DFT results

a single Fe adatom at a close-packed step of Au(100) by RPBE (remark: the same calculation in r2SCAN+rVV10 missed its lab check on metal adatoms) → adsorption energy at the step's foot, from the free atom (negative if bound) -3.065 eV